* ScOs3B4 [Cmcm]: DFT (r2SCAN) absorption of a small sphere in water (400 to 700 nm) 6.6 μm²/μm³, absorption of a small sphere in water (700 to 1350 nm) 2.1 μm²/μm³
* Y2Sc3 [R-3m]: DFT (r2SCAN) absorption of a small sphere in water (400 to 700 nm) 22 μm²/μm³, absorption of a small sphere in water (700 to 1350 nm) 6.7 μm²/μm³
* Ni3Pt4Si [I4/mmm]: DFT (r2SCAN) absorption of a small sphere in water (400 to 700 nm) 14 μm²/μm³, absorption of a small sphere in water (700 to 1350 nm) 3.9 μm²/μm³
* quadruple perovskite BiCu3Cr4O12 [Im-3]: r2SCAN+U absorption of a small sphere in water (400 to 700 nm) 5.8 μm²/μm³, absorption of a small sphere in water (700 to 1350 nm) 6.2 μm²/μm³
* Y2P [Pnma]: DFT (r2SCAN) absorption of a small sphere in water (400 to 700 nm) 18 μm²/μm³, absorption of a small sphere in water (700 to 1350 nm) 7.2 μm²/μm³
* LaRh2Ga5 [Immm]: DFT (r2SCAN) absorption of a small sphere in water (400 to 700 nm) 19 μm²/μm³, absorption of a small sphere in water (700 to 1350 nm) 5.5 μm²/μm³
* YInSn2 [I4/mmm]: DFT (r2SCAN) absorption of a small sphere in water (400 to 700 nm) 9.3 μm²/μm³, absorption of a small sphere in water (700 to 1350 nm) 3.0 μm²/μm³
* Sr2Ca2In2N [I41/amd]: DFT (r2SCAN) absorption of a small sphere in water (400 to 700 nm) 21 μm²/μm³, absorption of a small sphere in water (700 to 1350 nm) 4.6 μm²/μm³